ScZr3Ni2 (Pmc21) was studied in r2SCAN, where its volume equals 19.2 Å³ per atom. Within r2SCAN+rVV10, NpMnKTe3 (P21/m) is found to have a size of the spin moment per manganese atom with spin-orbit interaction included of 4.22 μ_B and a size of the spin moment per neptunium atom with spin-orbit interaction included of 3.65 μ_B.